DFT results

Compound & Space group & System & Method & Remark & Result & measured \\
\hline
orthorhombic TiNbO$_{4}$(100) surface & Cmmm & 9.9 Å film & DFT (r2SCAN) & - & electronic density of states near the Fermi level (within about 0.2 eV) 0.371 states/eV per atom & - \\
corundum V$_{2}$O$_{3}$(0001) surface & R$\bar{3}$c & 9.5 Å film & PBEsol+U & - & electronic density of states near the Fermi level (within about 0.2 eV) 0.380 states/eV per atom; spin polarization ratio near the Fermi energy 100 %; largest atomic spin magnetic moment 1.999 Bohr magnetons & - \\
hcp Pb(0001) surface & - & 11.9 Å film & DFT-PBE & - & electronic density of states near the Fermi level (within about 0.2 eV) 0.546 states/eV per atom & - \\
3R-CaSi$_{2}$(10$\bar{1}$1) surface & - & 12.9 Å film & revPBE & - & electronic density of states near the Fermi level (within about 0.2 eV) 0.426 states/eV per atom & - \\
tetragonal HfWO$_{4}$(101) surface & P4/mmm & 8.6 Å film & DFT-PBEsol & - & electronic density of states near the Fermi level (within about 0.2 eV) 0.537 states/eV per atom & - \\
GaSb & P4/mmm & - & PBEsol+D3(BJ) & - & electronic density of states near the Fermi level (within about 0.2 eV) 0.411 states/eV per atom & - \\
orthorhombic HfTaSi(010) surface & Amm2 & 7.1 Å film & DFT-PBE & - & electronic density of states near the Fermi level (within about 0.2 eV) 0.857 states/eV per atom & - \\
NbMnGe$_{4}$ & - & slab cut parallel to the (100) plane, about 8 Å thick ({001} on the underlying tetragonal axes) & WC & - & electronic density of states near the Fermi level (within about 0.2 eV) 0.706 states/eV per atom; spin polarization ratio near the Fermi energy 3.70 %; largest atomic spin magnetic moment 2.071 Bohr magnetons & - \\
monoclinic AgAl & P2/m & - & PBEsol+D3(BJ) & - & electronic density of states near the Fermi level (within about 0.2 eV) 0.335 states/eV per atom & - \\
rhombohedral MgCu$_{3}$(11$\bar{2}$0) surface & R$\bar{3}$m & 5.4 Å film & revPBE & - & electronic density of states near the Fermi level (within about 0.2 eV) 0.404 states/eV per atom & - \\
bcc Fe & Im$\bar{3}$m & - & WC & - & electronic density of states near the Fermi level (within about 0.2 eV) 0.973 states/eV per atom; mean Fermi speed 3.979 10⁵ m/s; spin polarization ratio near the Fermi energy 46.47 %; largest atomic spin magnetic moment 2.232 Bohr magnetons & ordered moment = 2.22 μB (bcc, for Fe, polarised neutron diffraction) \\
hexagonal AuAg$_{3}$(0001) surface & P6$_{3}$/mmc & 7.2 Å film & WC & doubtful & electronic density of states near the Fermi level (within about 0.2 eV) 0.452 states/eV per atom & - \\
fluorite-type CoSi$_{2}$(111) surface & - & 15.3 Å film & DFT-PBEsol & - & electronic density of states near the Fermi level (within about 0.2 eV) 0.450 states/eV per atom & - \\
tetragonal BaCuRuAs$_{2}$ & I$\bar{4}$m2 & - & DFT-PBE & - & electronic density of states near the Fermi level (within about 0.2 eV) 0.738 states/eV per atom; modulus of rigidity (Hill average) 23.35 GPa; VRH-averaged elastic modulus E 62.67 GPa; elastic stiffness constant C$_{11}$ 118.6 GPa; elastic stiffness constant C$_{12}$ 37.18 GPa; elastic stiffness constant C$_{13}$ 51.81 GPa & - \\
monoclinic IrCoGeSi(100) surface & P2$_{1}$ & 18.4 Å film & DFT-PBEsol & - & electronic density of states near the Fermi level (within about 0.2 eV) 0.558 states/eV per atom & - \\
FePd3 & Pmmm & (110) surface, 4.5 Å film & DFT-PBE & - & electronic density of states near the Fermi level (within about 0.2 eV) 0.875 states/eV per atom & - \\
FeI2 & P-3m1 & sheet, 3 layers & DFT (LDA) & - & electronic density of states near the Fermi level (within about 0.2 eV) 1.301 states/eV per atom; spin polarization ratio near the Fermi energy -94.94 %; largest atomic spin magnetic moment 3.383 Bohr magnetons & - \\
NiCu & C2/m & (110) surface, 4.7 Å film & WC & - & electronic density of states near the Fermi level (within about 0.2 eV) 1.339 states/eV per atom; spin polarization ratio near the Fermi energy -73.95 %; largest atomic spin magnetic moment 0.538 Bohr magnetons & - \\
fcc Ag(111) surface & - & 7.2 Å film & RPBE & - & electronic density of states near the Fermi level (within about 0.2 eV) 0.308 states/eV per atom & - \\
Janus PtSSe & P3m1 & two-dimensional structure, 3 layers & DFT (LDA) & doubtful & electronic density of states near the Fermi level (within about 0.2 eV) 0.160 states/eV per atom & - \\
1T-PdTe$_{2}$ & - & - & optB88-vdW & - & electronic density of states near the Fermi level (within about 0.2 eV) 0.481 states/eV per atom & - \\
monoclinic LiMg$_{2}$Sn & Cm & - & PBE+D3(BJ) & - & electronic density of states near the Fermi level (within about 0.2 eV) 0.329 states/eV per atom; mean Fermi speed 9.002 10⁵ m/s & - \\
hexagonal AlCo(11$\bar{2}$0) surface & P$\bar{6}$m2 & 4.1 Å film & DFT-PBE & - & electronic density of states near the Fermi level (within about 0.2 eV) 1.296 states/eV per atom; spin polarization ratio near the Fermi energy -51.32 %; largest atomic spin magnetic moment 1.190 Bohr magnetons & - \\
alpha-NaFeO$_{2}$(11$\bar{2}$0) surface & - & 6.1 Å film & DFT-PBE & not the ground state; doubtful & electronic density of states near the Fermi level (within about 0.2 eV) 0.258 states/eV per atom & - \\